S solute atom at the [001] symmetric tilt Σ5 (310) grain boundary in face-centred cubic Ag (substitutional at an Ag site 1.3 Å from the GB plane, one solute per 1.07 nm²) was studied in r²SCAN (remark: this method missed its lab check), where its energy change on moving the solute from a substitutional site in bulk Ag to the segregation site equals -0.56 eV.